Computed values

Br4I2Rb2Ti (110) (C2/m, No. 12), 12.4-Å-thick slab by DFT-HSE06 -> computed direct gap E_g,dir 2.425 eV
lutetium(III) telluride (11-20) (R-3, No. 148), 11.0-Å-thick slab by DFT-PBEsol -> computed direct gap E_g,dir 0.851 eV